{"formula": "BaCuScSe3", "sg": "Cmcm", "case": "holes", "xc": "HSE06+SOC", "S at carrier concentration 1e+18 cm⁻³ and T = 300 K [uV/K]": 408, "S at carrier concentration 1e+19 cm⁻³ and T = 300 K [uV/K]": 220, "S at carrier concentration 1e+20 cm⁻³ and T = 300 K [uV/K]": 90, "S at carrier concentration 1e+21 cm⁻³ and T = 300 K [uV/K]": 32}
{"formula": "MgCd2S3", "sg": "Imm2, orthorhombic", "case": "holes", "xc": "r2SCAN+SOC", "S at carrier concentration 1e+18 cm⁻³ and T = 300 K [uV/K]": 570, "S at carrier concentration 1e+19 cm⁻³ and T = 300 K [uV/K]": 376, "S at carrier concentration 1e+20 cm⁻³ and T = 300 K [uV/K]": 206, "S at carrier concentration 1e+21 cm⁻³ and T = 300 K [uV/K]": 87}